Calculated properties

Task: estimate the r2SCAN result for SnGeO4 (space group I41/a).
Answer: calculated electronic band gap 2.05 eV

Q: What does DD-RSH-CAM with spin-orbit coupling give for YIn11N12 (space group Pmc21)?
A: The calculated electronic band gap is 0.98 eV.

Task: estimate the HSE06 result for PrCuO2 (space group R-3m) (remark: 4f levels left out).
Answer: calculated electronic band gap 3.72 eV

Task: estimate the G0W0 with spin-orbit coupling result for Ca2MgTe3 (space group R-3m).
Answer: calculated electronic band gap 2.63 eV

Q: What does r2SCAN give for Pt2Cu3 (space group P63/mmc)?
A: The calculated electronic band gap is 0.00 eV.

Q: What does HSE06 give for Li3TlF6 (space group P31c)?
A: The calculated electronic band gap is 5.21 eV.

Task: estimate the HSE06 result for MgIn3SnP5 (space group C2221).
Answer: calculated electronic band gap 1.68 eV

Task: estimate the HSE06 result for CdBeS2 (space group I-42d).
Answer: calculated electronic band gap 3.55 eV

Q: What does r²SCAN+U give for Mn2PtO6 (space group P-31m)?
A: The calculated electronic band gap is 1.05 eV.

Task: estimate the r²SCAN+rVV10 result for W(TeO3)3 (space group P63).
Answer: calculated electronic band gap 2.64 eV

Task: estimate the HSE06 result for PbBi6O12 (space group P-1).
Answer: calculated electronic band gap 1.86 eV

Task: estimate the HSE06 result for KAgSe2 (space group P4/mbm).
Answer: calculated electronic band gap 1.09 eV

Q: What does HSE06+D3 give for ZrSnO3 (space group R-3)?
A: The calculated electronic band gap is 2.82 eV.

Q: What does HSE06 give for Cs3LiSi4As4Te4 (space group R3m)?
A: The calculated electronic band gap is 2.28 eV.

Task: estimate the r²SCAN+U result for Lu2Mo2O7 (space group I41/a).
Answer: calculated electronic band gap 0.92 eV

Q: What does DD-RSH-CAM with spin-orbit coupling give for BaNiP2 (space group Pmma)?
A: The calculated electronic band gap is 1.09 eV.